Task: estimate the r2SCAN meta-GGA result for Ag3PSe4 (#31) (temperature: 300, carriers: electrons, doping: 19).
Answer: polar phonon's effective energy 14 meV and longitudinal modulus, as AMSET was given it 58 GPa